First-principles data

[N12] monoclinic Cl1 Hf1 Se2 Tl1 (No. 11): calculated direct gap E_g,dir = 1.090 eV
[HSE06] Li3As (P63/mmc), (0001) surface, 7.8 Å film: calculated direct gap E_g,dir = 1.839 eV
[HSEsol] orthorhombic Pb2 S3 Sn1(100) surface (No. 59), 12.4-Å-thick slab: calculated direct gap E_g,dir = 1.225 eV
[HSE06] monoclinic Ga1 In5 Sb6(100) surface (No. 5), 20.5-Å-thick slab: calculated direct gap E_g,dir = 0.812 eV
[HSE06] orthorhombic Cd1 S2 Zn1(110) surface (No. 31), 10.2-Å-thick slab: calculated direct gap E_g,dir = 2.827 eV
[GW (G0W0@PBEsol)] orthorhombic I3 In2 Na1 (No. 71): calculated direct gap E_g,dir = 2.808 eV
[HSE06] tetragonal At1 Ba1 H1(100) surface (No. 129), 14.2-Å-thick slab: calculated direct gap E_g,dir = 3.610 eV
[HSE12s] tetragonal Br1 Cd1 F2 Tl1 (No. 99), free-standing 2D crystal, 1 ML: calculated direct gap E_g,dir = 1.421 eV